Computed values

| crystal | symmetry | functional | result |
|---|---|---|---|
| NbCo4Al | F-43m | HSE | Poisson's ratio (Voigt–Reuss–Hill average) 0.332; speed of sound (longitudinal, polycrystalline) 6.595 km s⁻¹; polycrystalline transverse sound velocity 3.311 km s⁻¹; ΘD (elastic) 486.8 K |
| AuLi2Zn | F-43m | GGA-PBEsol | Poisson's ratio (Voigt–Reuss–Hill average) 0.348; elastic stiffness coefficient c11 117.3 GPa; elastic stiffness coefficient c12 19.53 GPa; elastic stiffness coefficient c13 62.61 GPa; elastic stiffness coefficient c33 74.76 GPa; elastic stiffness coefficient c44 48.74 GPa |
| VRuPtAu | Pmmm | GGA-PBEsol | Poisson's ratio (Voigt–Reuss–Hill average) 0.295; speed of sound (longitudinal, polycrystalline) 5.159 km s⁻¹; polycrystalline transverse sound velocity 2.781 km s⁻¹; ΘD (elastic) 379.4 K |
| PtPdCoNi | Imma | GGA-PBEsol | Poisson's ratio (Voigt–Reuss–Hill average) 0.308; speed of sound (longitudinal, polycrystalline) 5.187 km s⁻¹; polycrystalline transverse sound velocity 2.731 km s⁻¹; ΘD (elastic) 388.8 K |
| Ir2RhAg | Pmm2 | GGA-PBEsol | Poisson's ratio (Voigt–Reuss–Hill average) 0.294; speed of sound (longitudinal, polycrystalline) 5.017 km s⁻¹; polycrystalline transverse sound velocity 2.710 km s⁻¹; ΘD (elastic) 369.5 K |
| Zr3AlC | Pm-3m | DFT-LDA | Poisson's ratio (Voigt–Reuss–Hill average) 0.257; speed of sound (longitudinal, polycrystalline) 6.754 km s⁻¹; polycrystalline transverse sound velocity 3.861 km s⁻¹; ΘD (elastic) 490.0 K |
| aluminum niobate | F-43m | BEEF-vdW | Poisson's ratio (Voigt–Reuss–Hill average) 0.397; speed of sound (longitudinal, polycrystalline) 7.518 km s⁻¹; polycrystalline transverse sound velocity 3.102 km s⁻¹; ΘD (elastic) 361.8 K |
| Sc7In | Fm-3m | r²SCAN | Poisson's ratio (Voigt–Reuss–Hill average) 0.262; speed of sound (longitudinal, polycrystalline) 5.282 km s⁻¹; polycrystalline transverse sound velocity 2.998 km s⁻¹; ΘD (elastic) 342.7 K |
| HfFeIrAl | F-43m | HSE | Poisson's ratio (Voigt–Reuss–Hill average) 0.231; speed of sound (longitudinal, polycrystalline) 5.575 km s⁻¹; polycrystalline transverse sound velocity 3.298 km s⁻¹; ΘD (elastic) 445.8 K |
| Zr3TiC | Pm-3m | HSE | Poisson's ratio (Voigt–Reuss–Hill average) 0.307; speed of sound (longitudinal, polycrystalline) 6.097 km s⁻¹; polycrystalline transverse sound velocity 3.216 km s⁻¹; ΘD (elastic) 402.3 K |
| LiSrIrH6 | F-43m | DFT-LDA | Poisson's ratio (Voigt–Reuss–Hill average) 0.332; speed of sound (longitudinal, polycrystalline) 3.739 km s⁻¹; polycrystalline transverse sound velocity 1.874 km s⁻¹; ΘD (elastic) 288.2 K |
| V3SnN | Pm-3m | r²SCAN | Poisson's ratio (Voigt–Reuss–Hill average) 0.325; speed of sound (longitudinal, polycrystalline) 6.651 km s⁻¹; polycrystalline transverse sound velocity 3.388 km s⁻¹; ΘD (elastic) 481.7 K |